Calculated properties

AsS2Y3 (100) surface (Immm), t_film = 5.9 Å / mBEEF / density of states within about 0.2 eV of the Fermi level 0.386 states/eV per atom
PPtTb (11-20) surface (P-6m2), t_film = 4.1 Å / r2SCAN / density of states within about 0.2 eV of the Fermi level 0.655 states/eV per atom / spin polarisation near the Fermi level -38.79 % / largest spin moment on one atom 5.935 μB
ordered In0.5Ga0.5As (11-20) surface (R-3m), t_film = 5.8 Å / PBEsol / density of states within about 0.2 eV of the Fermi level 0.412 states/eV per atom
Pd8Sn (I4/mmm) / HSE06 / density of states within about 0.2 eV of the Fermi level 0.634 states/eV per atom
Ge4Pd2Pt (R-3m) / PBEsol / density of states within about 0.2 eV of the Fermi level 0.346 states/eV per atom
AgAl3Ti2 (Cmmm) / HSE06 / density of states within about 0.2 eV of the Fermi level 0.308 states/eV per atom
Al6Co2Ni3Pt, thin (100)-oriented layer, film thickness ca. 12 Å, Miller indices {102} in the underlying tetragonal lattice, Ru substitution at the outermost Co positions / r2SCAN / density of states within about 0.2 eV of the Fermi level 0.437 states/eV per atom / spin polarisation near the Fermi level -7.39 % / largest spin moment on one atom 1.021 μB
IrNi2Sc4 (0001) surface (R-3m), t_film = 21.5 Å / HSE06 / density of states within about 0.2 eV of the Fermi level 0.372 states/eV per atom
AuTe4Y5 (001) surface (I4/m), t_film = 12.1 Å / rMS-RPBEl (remark: doubtful) / density of states within about 0.2 eV of the Fermi level 0.530 states/eV per atom
GaTiZn (P63/mmc) / r2SCAN / density of states within about 0.2 eV of the Fermi level 0.373 states/eV per atom
FMnSe (P3m1), 2D form, 4 layers thick / HSE06 / density of states within about 0.2 eV of the Fermi level 0.225 states/eV per atom / spin polarisation near the Fermi level 99.78 % / largest spin moment on one atom 4.191 μB
As2BaHf (11-20) surface (P63/mmc), t_film = 10.0 Å / PBEsol / density of states within about 0.2 eV of the Fermi level 0.284 states/eV per atom
CoCu4Al5 (C2/m), (100) surface, 10.0 Å film / HSE06 (remark: doubtful) / density of states within about 0.2 eV of the Fermi level 0.324 states/eV per atom
Ge2La2Sc, thin (100)-oriented layer, film thickness ~8 Å, plane indexed on the ordered lattice / HSE06 / density of states within about 0.2 eV of the Fermi level 0.840 states/eV per atom
Bi2O6Zn (P-31m) / optPBE-vdW / density of states within about 0.2 eV of the Fermi level 0.298 states/eV per atom
Zr2Ti2CrN5 (I4/mmm), (110) surface, 4.4 Å film / PBEsol (remark: doubtful: the cell isn't fully relaxed) / density of states within about 0.2 eV of the Fermi level 0.478 states/eV per atom / spin polarisation near the Fermi level 1.26 % / largest spin moment on one atom 1.951 μB